At the LAK on r²SCAN geometries level, an O atom (bonded to 3 In and 1 Zn; 2.80 Å from the defect) at interstitial H (charge -1; as H on metal; nearest metals Zn at 1.6 Å, Zn at 1.7 Å, Zn at 2.9 Å, Zn at 3.1 Å and In at 3.3 Å) in low-density non-crystalline InGaZnO4 (mass density 5.53 g/cm³) (remark: such values missed their lab check; a learned potential made the glass; usually not the lowest form at this charge) shows a quadrupole coupling C_Q of ¹⁷O of 1.83 MHz.